non-crystalline InGaZnO4 formed by cooling at 3 kelvin per picosecond, O atom (bonded to 1 In, 1 Ga and 2 Zn; 3.32 Å from the defect) at interstitial H (charge -1; as a hydroxyl; nearest metals Zn at 2.3 Å, Zn at 2.6 Å, Zn at 2.6 Å, In at 2.7 Å and Zn at 2.9 Å); r2SCAN (remark: not checked against measurements; a learned potential made the glass; metals trap two of the electrons, and in HSE06 such forms are almost never as stable as charge +1; includes a lasting rearrangement of the glass; without the cell's charged background, about 0.2 eV higher per unit of positive charge; with the core hole its sign may differ); initial-state O 1s core-level binding energy shift relative to the O average in the defect-free film -0.04 eV; initial-state contribution to the O 1s binding energy shift, referenced to the same atom with no defect present -0.04 eV